| Compound | System | Theory | Remark | Bader charge on the attacked Sn atom [e] | q_Bader(leaving O) [e] |
|---|---|---|---|---|---|
| amorphous ZnSnO3 | reaction Sn-O + NH3 → Sn-NH2 + H-O of one molecule with one Sn-O bond, at one 2.03 Å bond picked as typical, with the attacked Sn bonded to 6 O, and the leaving O to 1 Zn and 2 Sn at angles of 106° and 128° to the bond, before the molecule comes | r²SCAN+rVV10 | a learned potential made the glass | 2.54 | -1.28 |
| amorphous phase of SnO2 | reaction Sn-O + HBr → Sn-Br + H-O of one molecule with one Sn-O bond, at one 2.04 Å bond picked for a low transition state, with the attacked Sn bonded to 6 O, and the leaving O to 3 Sn at angles of 100° and 121° to the bond, before the molecule comes | r²SCAN+rVV10 | a learned potential made the glass | 2.54 | -1.26 |